Simulation summary

diffusion of the pair of substitutional Ru and a vacancy on Al sites in bulk Al3Sc by PBEsol (remark: the same calculation in r2SCAN missed its lab check) → migration barrier 2.00 eV
beta-Si3N4, Tc at the Si position (TcSi), charge state +1, S = 1, approximately Cs symmetry by HSE06 → net spin on all the N atoms 0.52 electrons, net spin on all the Si atoms 0.09 electrons, net spin on all the Tc atoms 1.39 electrons
cubic diamond (C), B–vacancy defect pair (BC–VC), net magnetization 1 μB (q = 0), 2 μB (q = -1) by HSE06 (remark: such energies were too low in their lab check) → vertical emission energy if radiative (electron capture at charge 0) 3.31 eV, vertical photoionization energy (electron release from charge -1) 3.60 eV, vertical emission energy if radiative (hole capture at charge -1) 1.69 eV, vertical photoionization energy (hole release from charge 0) 1.99 eV
gas-phase protolysis Rh(Me-amd)(CO)2 + HCl → RhCl(CO)2 + HMe-amd, HMe-amd: N,N'-dimethylacetamidine, Me-amd: N,N'-dimethylacetamidinate by ωB97M-V//ωB97X-D3(BJ) (remark: this method missed its lab check on transition metals' reaction enthalpies) → Gibbs energy of reaction at 200 °C and 1 bar 18.2 kJ/mol, Gibbs energy of reaction at 300 °C and 1 bar 12.1 kJ/mol, Gibbs energy of reaction at 400 °C and 1 bar 6.0 kJ/mol
(10-10) surface of GaN, capped with one NH2 per top-layer Ga and one H per top-layer N, after uptake of 6.1 HF per nm², reaction HF(g) → HF(surface, split or whole), 0.99 nm^2 surface supercell by RPBE//r²SCAN+rVV10 (remark: not checked against measurements) → mean reaction energy (from zero up to this coverage) -0.99 eV, mean reaction energy (from 4.1 per nm² up to this coverage) -1.06 eV
Ru(0001) (clean surface), C atom (in C7H9; bonded to H and 2 C, and to Ru of the surface; one of 4 alike) of the adsorbed product of the step Ru(EtCp)2 → Ru(EtCp)* + EtCp*, surface concentration Γ = 0.99 nm⁻² by r²SCAN+rVV10 (remark: the product may have lower forms) → bond length C-H 1.08 Å, shortest bond length C-C 1.43 Å, longest bond length C-C 1.47 Å, bond length C-Ru (to the surface) 2.21 Å, height above the adsorbate-free surface's top heavy atom 2.2 Å
zinc-blende GaAs (F-43m, #216), Ga–S defect pair (GaAs–SAs), charge -1, atom: As with 4 Ga at 2.43 to 2.48 Å, 4.0 Å from the defect by r2SCAN → Bader charge of As (ground state) -0.67 e, change in the Bader charge of As (from the perfect crystal) 0.00 e
gas-phase CH3CH2I activation by IrCl3 through oxidative addition to yield Ir(C2H5)Cl3I by ωB97M-V//ωB97X-D3(BJ) → Eckart tunneling factor at the highest transition state (100 °C, singlet path) 1, Eckart tunneling factor at the highest transition state (200 °C, singlet path) 1, Eckart tunneling factor at the highest transition state (300 °C, singlet path) 1, Eckart tunneling factor at the highest transition state (400 °C, singlet path) 1